We ran PBEsol on Sr₂Pt₂SbAs₃ (Amm2) (remark: doubtful: the cell and its end members may not have kept one structure) and found that its formation energy referenced to the Cmcm phases of SrPtAs₂ and SrPtSb₂ is 15.24 meV/atom.